I abstraction from adsorbed SiI2N(C(CH3)(NCH3))(CH3), giving SiIN(C(CH3)(NCH3))(CH3)* and I*, on Ni/Si-terminated NiSi(010) (axes b < a < c); rev-vdW-DF2; stretched Si-I bond length in the TS geometry (bond breaking) 3.35 Å; ν_imag of the transition state (magnitude, slab frozen) 4 cm^-1; net Bader charge on the adsorbate in the activated complex -1.52 e; zero-point vibrational energy correction to the forward reaction barrier -0.01 eV
SiI3N(CH3)2* dissociation to SiI2N(CH3)2* + I* on the Ti5Si3(0001) surface exposing both Si and Ti; rev-vdW-DF2 (remark: the program warned about an electronic state; it probably has a faster way to split; the saddle is mainly another motion than the bond's breaking); stretched Si-I bond length in the TS geometry (bond breaking) 2.49 Å; ν_imag of the transition state (magnitude, slab frozen) 84 cm^-1; net Bader charge on the adsorbate in the activated complex -0.23 e; zero-point vibrational energy correction to the forward reaction barrier 0.00 eV